Simulation summary

Within r2SCAN meta-GGA, a free-standing 1.13 nm thick (112) film of NbAs (I41md) (10 atomic layers, unlike faces with the top one Nb-terminated, with 3.2 F atoms/nm² adsorbed in an ordered layer on the top face, 300 K, current along [11-1]) (remark: not checked against measurements; magnetic here, unlike the bulk, perhaps spuriously; functionals differ widely on its moments; very sensitive to the Fermi level) is found to have a ballistic conductance per unit width of 0.656 G₀/nm, a ballistic conductance per unit cross-sectional area of 0.0449 ×10¹⁵ S/m², a bulk-normalized ballistic conductance per area of 1.51, a (σ/τ)/(σ/τ)_bulk at equal constant τ of 0.657, a majority-spin ballistic conductance fraction G_maj/(G_maj + G_min) of 85 % and a ballistic conductance normalised by that of the bare film for the same transport direction of 0.619.
Within RPBE on rescaled r2SCAN geometries, a free-standing 0.57 nm thick (001) film of TaP (I41md) (4 atomic layers, unlike faces with the top one Ta-terminated, with 9 O atoms/nm² adsorbed in an ordered layer on the top face, 300 K, current along the less conductive in-plane <100> axis) (remark: not checked against measurements) is found to have a conductance per unit width in the ballistic limit (Fermi energy shifted by -0.2 eV) of 2.91 G₀/nm, a conductance per unit width in the ballistic limit (Fermi energy shifted by -0.1 eV) of 2.84 G₀/nm, a conductance per unit width in the ballistic limit (Fermi energy shifted by +0.1 eV) of 3.03 G₀/nm and a conductance per unit width in the ballistic limit (Fermi energy shifted by +0.2 eV) of 3.16 G₀/nm.
A suspended (101)-oriented film, 0.45 nm in thickness, of Al3Hf (I4/mmm) (D0_22, 5-layer slab, both surfaces Al-terminated, cleavage plane 0.90 Å above the next Al plane, T = 300 K, transport along [1-1-1]) was studied in r2SCAN meta-GGA (remark: not checked against measurements), where its ballistic conductance per unit width equals 4.03 G₀/nm, its ballistic conductance per unit cross-sectional area equals 0.698 ×10¹⁵ S/m², its bulk-normalized ballistic conductance per area equals 1.44 and its (σ/τ)/(σ/τ)_bulk at equal constant τ equals 1.17.
Within r2SCAN meta-GGA, a suspended (01-12)-oriented film, 0.85 nm in thickness, of Pt2Al3 (P-3m1) (at 300 K, for charge transport in the [2-1-10] direction in a slab of 12 atomic planes) (remark: not checked against measurements) is found to have a conductance per unit width in the ballistic limit (Fermi energy shifted by -0.2 eV) of 5.51 G₀/nm, a conductance per unit width in the ballistic limit (Fermi energy shifted by -0.1 eV) of 5.71 G₀/nm, a conductance per unit width in the ballistic limit (Fermi energy shifted by +0.1 eV) of 5.41 G₀/nm and a conductance per unit width in the ballistic limit (Fermi energy shifted by +0.2 eV) of 4.68 G₀/nm.
Within r2SCAN meta-GGA, a suspended (110)-oriented film, 1.12 nm in thickness, of W (tungsten) (Im-3m) (5 atomic planes, ordered array of 7 O adatoms per nm² on the upper surface, at 300 K, current flow in the [001] direction) (remark: not checked against measurements) is found to have a conductance per unit width in the ballistic limit (Fermi energy shifted by -0.2 eV) of 10.7 G₀/nm, a conductance per unit width in the ballistic limit (Fermi energy shifted by -0.1 eV) of 10.9 G₀/nm, a conductance per unit width in the ballistic limit (Fermi energy shifted by +0.1 eV) of 11.6 G₀/nm and a conductance per unit width in the ballistic limit (Fermi energy shifted by +0.2 eV) of 11.5 G₀/nm.
A free-standing 0.2 nm thick (112) film of Pt2Si (I4/mmm) (1 atomic layer, 300 K, current along [1-10]) was studied in r2SCAN meta-GGA (remark: not checked against measurements), where its ballistic conductance per unit width equals 2.95 G₀/nm, its ballistic conductance per unit cross-sectional area equals 1.12 ×10¹⁵ S/m², its bulk-normalized ballistic conductance per area equals 2.08 and its (σ/τ)/(σ/τ)_bulk at equal constant τ equals 2.24.
A suspended (101)-oriented film, 1.22 nm in thickness, of Al3Zr (zirconium trialuminide) (I4/mmm) (D0_23, 25 layers, both faces aluminum-terminated, cutting plane 0.49 Å above the next aluminum layer, 300 K, conduction along [010]) was studied in RPBE on rescaled r2SCAN geometries (remark: not checked against measurements), where its conductance per unit width in the ballistic limit (Fermi energy shifted by -0.2 eV) equals 6.84 G₀/nm, its conductance per unit width in the ballistic limit (Fermi energy shifted by -0.1 eV) equals 7.08 G₀/nm, its conductance per unit width in the ballistic limit (Fermi energy shifted by +0.1 eV) equals 5.23 G₀/nm and its conductance per unit width in the ballistic limit (Fermi energy shifted by +0.2 eV) equals 5.00 G₀/nm.
Within r2SCAN meta-GGA, a suspended (111)-oriented film, 1.82 nm in thickness, of OsAl (Pm-3m) (conduction along [1-21] at 300 K, 21 layers of atoms, each face ending in aluminum) (remark: not checked against measurements) is found to have a ballistic conductance per unit width of 18.5 G₀/nm, a ballistic conductance per unit cross-sectional area of 0.789 ×10¹⁵ S/m², a bulk-normalized ballistic conductance per area of 0.578 and a (σ/τ)/(σ/τ)_bulk at equal constant τ of 0.318.
A suspended (110)-oriented film, 0.48 nm in thickness, of ZrSi2 (zirconium disilicide) (Cmcm) (8-layer slab, Si-terminated on both sides, outermost Si–Si interlayer spacing 0.37 Å before relaxation, transport along [001] at 300 K) was studied in RPBE on rescaled r2SCAN geometries (remark: not checked against measurements; partly reconstructed from the ideal cut), where its conductance per unit width in the ballistic limit (Fermi energy shifted by -0.2 eV) equals 2.82 G₀/nm, its conductance per unit width in the ballistic limit (Fermi energy shifted by -0.1 eV) equals 3.17 G₀/nm, its conductance per unit width in the ballistic limit (Fermi energy shifted by +0.1 eV) equals 3.29 G₀/nm and its conductance per unit width in the ballistic limit (Fermi energy shifted by +0.2 eV) equals 3.31 G₀/nm.
A suspended (0001)-oriented film, 1.09 nm in thickness, of TaSi2 (tantalum disilicide) (P6_222) (at 300 K, for charge transport in the [10-10] direction in a slab of 5 atomic planes) was studied in PBEsol on rescaled r2SCAN geometries (remark: not checked against measurements), where its ballistic conductance per unit width equals 8.32 G₀/nm, its ballistic conductance per unit cross-sectional area equals 0.591 ×10¹⁵ S/m², its bulk-normalized ballistic conductance per area equals 1.65 and its (σ/τ)/(σ/τ)_bulk at equal constant τ equals 1.28.
A free-standing 1.13 nm thick (100) film of HfN (Fm-3m) (5 atomic layers, 300 K, current along [011]) was studied in PBEsol + non-self-consistent spin-orbit coupling on rescaled r2SCAN geometries (remark: not checked against measurements), where its conductance per unit width in the ballistic limit (Fermi energy shifted by -0.2 eV) equals 14.1 G₀/nm, its conductance per unit width in the ballistic limit (Fermi energy shifted by -0.1 eV) equals 14.1 G₀/nm, its conductance per unit width in the ballistic limit (Fermi energy shifted by +0.1 eV) equals 13.7 G₀/nm and its conductance per unit width in the ballistic limit (Fermi energy shifted by +0.2 eV) equals 14.2 G₀/nm.
Within PBEsol + non-self-consistent spin-orbit coupling on rescaled r2SCAN geometries, a suspended (100)-oriented film, 0.92 nm in thickness, of Mo3Si (trimolybdenum silicide) (Pm-3n) (7 atomic layers thick, two Mo/Si-terminated surfaces, T = 300 K, current parallel to the more resistive in-plane <100> axis) (remark: not checked against measurements) is found to have a ballistic conductance per unit width of 8.37 G₀/nm, a ballistic conductance per unit cross-sectional area of 0.712 ×10¹⁵ S/m², a bulk-normalized ballistic conductance per area of 0.885 and a (σ/τ)/(σ/τ)_bulk at equal constant τ of 0.567.
Within PBEsol on rescaled r2SCAN geometries, a free-standing 2.98 nm thick (001) film of TiSi2 (Fddd) (with a the shortest axis and c the longest, 14 atomic layers, with 5.1 N atoms/nm² adsorbed in an ordered layer on the top face, 300 K, current along [1-10]) (remark: not checked against measurements; functionals differ widely on its moments) is found to have a ballistic conductance per unit width of 18.3 G₀/nm, a ballistic conductance per unit cross-sectional area of 0.477 ×10¹⁵ S/m², a bulk-normalized ballistic conductance per area of 0.763, a (σ/τ)/(σ/τ)_bulk at equal constant τ of 0.543 and a ballistic conductance normalised by that of the bare film for the same transport direction of 1.01.
Within RPBE on rescaled r2SCAN geometries, a free-standing 1.07 nm thick (11-20) film of Al3Ir (P63/mmc) (5 atomic layers, 300 K, current along [1-100]) (remark: not checked against measurements) is found to have a ballistic conductance per unit width of 6.00 G₀/nm, a ballistic conductance per unit cross-sectional area of 0.431 ×10¹⁵ S/m², a bulk-normalized ballistic conductance per area of 1.69 and a (σ/τ)/(σ/τ)_bulk at equal constant τ of 1.63.
A free-standing 2.23 nm thick (100) film of TaC (Fm-3m) (10 atomic layers, 300 K, current along [011]) was studied in PBEsol on rescaled r2SCAN geometries (remark: not checked against measurements), where its ballistic conductance per unit width equals 29.0 G₀/nm, its ballistic conductance per unit cross-sectional area equals 1.01 ×10¹⁵ S/m², its bulk-normalized ballistic conductance per area equals 0.934 and its (σ/τ)/(σ/τ)_bulk at equal constant τ equals 0.852.
Within r2SCAN meta-GGA, a suspended (10-10)-oriented film, 3.05 nm in thickness, of TaN (tantalum nitride) (P-6m2) (24-atomic-layer slab, asymmetrically terminated, topmost layer Ta, 300 K, J ∥ [0001]) (remark: not checked against measurements) is found to have a conductance per unit width in the ballistic limit (Fermi energy shifted by -0.2 eV) of 11.2 G₀/nm, a conductance per unit width in the ballistic limit (Fermi energy shifted by -0.1 eV) of 8.87 G₀/nm, a conductance per unit width in the ballistic limit (Fermi energy shifted by +0.1 eV) of 5.76 G₀/nm and a conductance per unit width in the ballistic limit (Fermi energy shifted by +0.2 eV) of 4.97 G₀/nm.
A suspended (110)-oriented film, 0.61 nm in thickness, of Mo3Al (Pm-3n) (7-atomic-layer slab, both surfaces Mo-terminated, unrelaxed spacing of 0.87 Å to the subsurface Al layer, T = 300 K, transport along [001]) was studied in PBEsol + non-self-consistent spin-orbit coupling on rescaled r2SCAN geometries (remark: not checked against measurements; functionals differ widely on its moments), where its conductance per unit width in the ballistic limit (Fermi energy shifted by -0.2 eV) equals 4.99 G₀/nm, its conductance per unit width in the ballistic limit (Fermi energy shifted by -0.1 eV) equals 5.82 G₀/nm, its conductance per unit width in the ballistic limit (Fermi energy shifted by +0.1 eV) equals 8.19 G₀/nm and its conductance per unit width in the ballistic limit (Fermi energy shifted by +0.2 eV) equals 7.07 G₀/nm.
Within PBEsol + non-self-consistent spin-orbit coupling on rescaled r2SCAN geometries, a suspended (0001)-oriented film, 0.52 nm in thickness, of Pd2Al3 (P-3m1) (5-atomic-layer slab, both surfaces Al-terminated, unrelaxed spacing of 1.02 Å to the subsurface Pd layer, T = 300 K, transport along [11-20]) (remark: not checked against measurements) is found to have a ballistic conductance per unit width of 4.65 G₀/nm, a ballistic conductance per unit cross-sectional area of 0.701 ×10¹⁵ S/m², a bulk-normalized ballistic conductance per area of 1.26 and a (σ/τ)/(σ/τ)_bulk at equal constant τ of 1.26.
A suspended (110)-oriented film, 0.42 nm in thickness, of AuAl2 (purple plague) (Fm-3m) (at 300 K, for charge transport in the [1-10] direction in a slab of 2 atomic planes) was studied in PBEsol + non-self-consistent spin-orbit coupling on rescaled r2SCAN geometries (remark: not checked against measurements), where its ballistic conductance per unit width equals 3.14 G₀/nm, its ballistic conductance per unit cross-sectional area equals 0.574 ×10¹⁵ S/m², its bulk-normalized ballistic conductance per area equals 0.862 and its (σ/τ)/(σ/τ)_bulk at equal constant τ equals 0.704.
Within r2SCAN meta-GGA, a suspended (0001)-oriented film, 1 nm in thickness, of Cu2Al3 (P-3m1) (10-atomic-layer slab, both surfaces Al-terminated, unrelaxed spacing of 0.95 Å to the subsurface Cu layer, T = 300 K, transport along [1-100]) (remark: not checked against measurements) is found to have a conductance per unit width in the ballistic limit (Fermi energy shifted by -0.2 eV) of 8.79 G₀/nm, a conductance per unit width in the ballistic limit (Fermi energy shifted by -0.1 eV) of 9.27 G₀/nm, a conductance per unit width in the ballistic limit (Fermi energy shifted by +0.1 eV) of 9.27 G₀/nm and a conductance per unit width in the ballistic limit (Fermi energy shifted by +0.2 eV) of 8.24 G₀/nm.
Within PBEsol on rescaled r2SCAN geometries, a free-standing 1.11 nm thick (0001) film of MoP (P-6m2) (7 atomic layers, both faces Mo-terminated, with 5.5 Cl atoms/nm² adsorbed in an ordered layer on the top face, 300 K, current along [1-100]) (remark: not checked against measurements; the adsorbed atoms are so close that they probably repel and overlap) is found to have a conductance per unit width in the ballistic limit (Fermi energy shifted by -0.2 eV) of 10.2 G₀/nm, a conductance per unit width in the ballistic limit (Fermi energy shifted by -0.1 eV) of 10.6 G₀/nm, a conductance per unit width in the ballistic limit (Fermi energy shifted by +0.1 eV) of 8.83 G₀/nm and a conductance per unit width in the ballistic limit (Fermi energy shifted by +0.2 eV) of 8.52 G₀/nm.
Within RPBE on rescaled r2SCAN geometries, a free-standing 1.08 nm thick (0001) film of Os (P63/mmc) (5 atomic layers, with 7.7 Cl atoms/nm² adsorbed in an ordered layer on the top face, 300 K, current along [1-100]) (remark: not checked against measurements; the adsorbed atoms are so close that they probably repel and overlap) is found to have a conductance per unit width in the ballistic limit (Fermi energy shifted by -0.2 eV) of 15.7 G₀/nm, a conductance per unit width in the ballistic limit (Fermi energy shifted by -0.1 eV) of 16.9 G₀/nm, a conductance per unit width in the ballistic limit (Fermi energy shifted by +0.1 eV) of 17.5 G₀/nm and a conductance per unit width in the ballistic limit (Fermi energy shifted by +0.2 eV) of 18.2 G₀/nm.
A suspended (111)-oriented film, 3.95 nm in thickness, of Rh (rhodium) (Fm-3m) (at 300 K, for charge transport in the [10-1] direction in a slab of 18 atomic planes) was studied in r2SCAN meta-GGA (remark: not checked against measurements; magnetic here, unlike the bulk, perhaps spuriously; functionals differ widely on its moments), where its conductance per unit width in the ballistic limit (Fermi energy shifted by -0.2 eV) equals 96.9 G₀/nm, its conductance per unit width in the ballistic limit (Fermi energy shifted by -0.1 eV) equals 94.8 G₀/nm, its conductance per unit width in the ballistic limit (Fermi energy shifted by +0.1 eV) equals 94.1 G₀/nm and its conductance per unit width in the ballistic limit (Fermi energy shifted by +0.2 eV) equals 94.8 G₀/nm.
A suspended (110)-oriented film, 4.91 nm in thickness, of Mo (molybdenum) (Im-3m) (at 300 K, for charge transport in the [1-1-1] direction in a slab of 22 atomic planes) was studied in PBEsol + non-self-consistent spin-orbit coupling on rescaled r2SCAN geometries (remark: not checked against measurements), where its conductance per unit width in the ballistic limit (Fermi energy shifted by -0.2 eV) equals 75.7 G₀/nm, its conductance per unit width in the ballistic limit (Fermi energy shifted by -0.1 eV) equals 77.0 G₀/nm, its conductance per unit width in the ballistic limit (Fermi energy shifted by +0.1 eV) equals 84.2 G₀/nm and its conductance per unit width in the ballistic limit (Fermi energy shifted by +0.2 eV) equals 92.2 G₀/nm.
Within RPBE on rescaled r2SCAN geometries, a suspended (0001)-oriented film, 3.94 nm in thickness, of Ti (titanium) (P6_3/mmc) (at 300 K, for charge transport in the [11-20] direction in a slab of 17 atomic planes) (remark: not checked against measurements; functionals differ widely on its moments) is found to have a conductance per unit width in the ballistic limit (Fermi energy shifted by -0.2 eV) of 28.9 G₀/nm, a conductance per unit width in the ballistic limit (Fermi energy shifted by -0.1 eV) of 28.3 G₀/nm, a conductance per unit width in the ballistic limit (Fermi energy shifted by +0.1 eV) of 38.9 G₀/nm and a conductance per unit width in the ballistic limit (Fermi energy shifted by +0.2 eV) of 52.2 G₀/nm.
Within PBEsol + non-self-consistent spin-orbit coupling on rescaled r2SCAN geometries, a suspended (100)-oriented film, 0.98 nm in thickness, of Nb3Al (triniobium aluminide) (Pm-3n) (7 atomic layers thick, two Al/Nb-terminated surfaces, T = 300 K, current parallel to the more resistive in-plane <100> axis) (remark: not checked against measurements; functionals differ widely on its moments) is found to have a conductance per unit width in the ballistic limit (Fermi energy shifted by -0.2 eV) of 5.41 G₀/nm, a conductance per unit width in the ballistic limit (Fermi energy shifted by -0.1 eV) of 5.94 G₀/nm, a conductance per unit width in the ballistic limit (Fermi energy shifted by +0.1 eV) of 4.79 G₀/nm and a conductance per unit width in the ballistic limit (Fermi energy shifted by +0.2 eV) of 4.85 G₀/nm.
Within PBEsol on rescaled r2SCAN geometries, a suspended (111)-oriented film, 1.19 nm in thickness, of Ag (silver) (Fm-3m) (5 atomic planes, ordered array of 6.9 Cl adatoms per nm² on the upper surface, at 300 K, current flow in the [10-1] direction) (remark: not checked against measurements; the adsorbed atoms are so close that they probably repel and overlap) is found to have a ballistic conductance per unit width of 9.96 G₀/nm, a ballistic conductance per unit cross-sectional area of 0.659 ×10¹⁵ S/m², a bulk-normalized ballistic conductance per area of 0.713, a (σ/τ)/(σ/τ)_bulk at equal constant τ of 0.485 and a ballistic conductance normalised by that of the bare film for the same transport direction of 0.708.
A suspended (111)-oriented film, 1.12 nm in thickness, of RuAl (ruthenium aluminide) (Pm-3m) (13 atomic layers, Al-terminated on both sides, ordered F adlayer of 6.5 atoms/nm² on the top surface, T = 300 K, transport along [10-1]) was studied in RPBE on rescaled r2SCAN geometries (remark: not checked against measurements), where its conductance per unit width in the ballistic limit (Fermi energy shifted by -0.2 eV) equals 12.1 G₀/nm, its conductance per unit width in the ballistic limit (Fermi energy shifted by -0.1 eV) equals 11.5 G₀/nm, its conductance per unit width in the ballistic limit (Fermi energy shifted by +0.1 eV) equals 9.35 G₀/nm and its conductance per unit width in the ballistic limit (Fermi energy shifted by +0.2 eV) equals 8.14 G₀/nm.
Within RPBE on rescaled PBEsol geometries, a suspended (111)-oriented film, 0.68 nm in thickness, of Pt (platinum) (Fm-3m) (3 atomic planes, ordered array of 7.5 O adatoms per nm² on the upper surface, at 300 K, current flow in the [1-21] direction) (remark: not checked against measurements) is found to have a ballistic conductance per unit width of 8.64 G₀/nm, a ballistic conductance per unit cross-sectional area of 0.969 ×10¹⁵ S/m², a bulk-normalized ballistic conductance per area of 0.475, a (σ/τ)/(σ/τ)_bulk at equal constant τ of 0.330 and a ballistic conductance normalised by that of the bare film for the same transport direction of 0.565.
Within r2SCAN on rescaled PBEsol geometries, a free-standing 1.84 nm thick (110) film of Co (Fm-3m) (15 atomic layers, 300 K, current along [1-10]) (remark: not checked against measurements; a lower magnetic state may have been missed) is found to have a conductance per unit width in the ballistic limit (Fermi energy shifted by -0.2 eV) of 29.8 G₀/nm, a conductance per unit width in the ballistic limit (Fermi energy shifted by -0.1 eV) of 28.8 G₀/nm, a conductance per unit width in the ballistic limit (Fermi energy shifted by +0.1 eV) of 28.4 G₀/nm and a conductance per unit width in the ballistic limit (Fermi energy shifted by +0.2 eV) of 29.3 G₀/nm.
Within PBEsol + non-self-consistent spin-orbit coupling on rescaled r2SCAN geometries, a free-standing 0.71 nm thick (111) film of Au (Fm-3m) (3 atomic layers, with 6.8 F atoms/nm² adsorbed in an ordered layer on the top face, 300 K, current along [10-1]) (remark: not checked against measurements) is found to have a ballistic conductance per unit width of 5.59 G₀/nm, a ballistic conductance per unit cross-sectional area of 0.613 ×10¹⁵ S/m², a bulk-normalized ballistic conductance per area of 0.669, a (σ/τ)/(σ/τ)_bulk at equal constant τ of 0.463 and a ballistic conductance normalised by that of the bare film for the same transport direction of 0.612.
A suspended (100)-oriented film, 1.07 nm in thickness, of Cu (copper) (Fm-3m) (6 atomic planes, ordered array of 7.8 N adatoms per nm² on the upper surface, at 300 K, current flow in the [001] direction) was studied in PBEsol on rescaled r2SCAN geometries (remark: not checked against measurements), where its conductance per unit width in the ballistic limit (Fermi energy shifted by -0.2 eV) equals 9.10 G₀/nm, its conductance per unit width in the ballistic limit (Fermi energy shifted by -0.1 eV) equals 8.42 G₀/nm, its conductance per unit width in the ballistic limit (Fermi energy shifted by +0.1 eV) equals 9.52 G₀/nm and its conductance per unit width in the ballistic limit (Fermi energy shifted by +0.2 eV) equals 10.2 G₀/nm.